hexagonal AlBNAs in P6̄m2, No. 187 / PBE+D3(BJ) / bulk modulus 80 GPa
monoclinic Al₃B₄N₇ in Cm, No. 8 / rVV10 (remark: without LO-TO splitting) / highest zone-center phonon 1277 cm⁻¹
monoclinic WMo₃N₄ in P2/m, No. 10, +2.4% biaxial strain in (010), no Poisson relaxation / r2SCAN+D3(BJ)-ATM / density of states within about 0.2 eV of the Fermi level 0.488 states/eV per atom
Al2ZrO5 in Cmcm, +3% biaxial strain in the (001) plane / r²SCAN (remark: doubtful) / electron effective mass 1.49 electron masses
rhombohedral In₅AlN₆ in R3, No. 146 / GGA-PBEsol / volume 14.5 Å³ per atom
monoclinic SiO₂ in Cc, No. 9, ε_[010] = +1%, uniaxial / GGA-PBE / longest distance from O to its first shell of neighbours 1.627 Å / mean transverse strain 0.015 %
trigonal NaAgCl₂ in P3̄m1, No. 164 / HSE06@PBE / calculated band gap 3.08 eV
monoclinic ZrPtS₄ in P2/m, No. 10 / PBE+D3(BJ) (remark: doubtful) / mean electronic relative permittivity 13.88 / long-wavelength refractive index (mean over directions) 3.725